| crystal | system | functional | remark | ω_harm [cm-1] |
|---|---|---|---|---|
| α-cristobalite SiO2(101) with 4.9 single silanols per nm² | gain peak (mostly the C-H stretch of CH bonded to two C) in the infrared difference spectrum (after less before, reacting groups only, field normal to the surface, 20 cm-1 line width) of the step O-H* + SiPh(OMe)3 → O-SiPh(OMe)2* + MeOH, 1.6 nm² cell | r2SCAN+rVV10 | such values missed their lab check in r2SCAN+rVV10; the product may have lower forms | 3173 |